formula & method & relative energy (starting structure = 0) [eV] \\
\hline
Si: the Si(001) surface with 1 C, 1 Ge and 1 H added, structure ea991a & PBEsol & -0.19 \\
HfO2: polar orthorhombic HfO2 with 1 La, 1 O, 1 Y and 2 H added, and 2 Hf removed, in charge state −2, structure 2a4e86 & PBEsol & -0.77 \\
structure 517162 of the +1 charged defect created in MgO by removal of 2 Mg and incorporation of 2 B and 1 H & PBEsol & -1.56 \\
SiC: 4H-SiC with 1 C and 2 N added, structure 00af9e & PBEsol & -0.53 \\
SiO2: α-quartz with 3 Ge and 1 O added, and 3 Si removed, in charge state −2, structure 1832f2 & PBEsol & -0.98 \\
TiN: the TiN(001) surface with 1 O, 1 Si, 2 Ti and 2 H added, and 1 N removed, structure 86999d & PBEsol & -0.28 \\
Al2O3: α-Al2O3 with 3 H added, in charge state +1, structure eae4ed & PBEsol & -0.36 \\
GaN: GaN with 1 C and 1 Mg added, and 2 Ga and 1 N removed, in charge state −2, structure 29b63a & DFT-r2SCAN & -0.78 \\
ZrO2: monoclinic ZrO2 with 1 N and 3 H added, and 2 O removed, in charge state +2, structure b7592f & PBEsol & -4.35 \\
Ru: the Ru(0001) surface with 1 C, 1 Ru and 3 H added, structure 5bfcaf & PBEsol & -0.71 \\
MoS2: monolayer MoS2 with 1 C added and 2 S removed, structure af882c & PBEsol & -1.17 \\